DFT results

| Formula | Symmetry | Functional | Volume per atom [Å³ per atom] |
|---|---|---|---|
| RuRhNi3 | #8 | r2SCAN | 11.8 |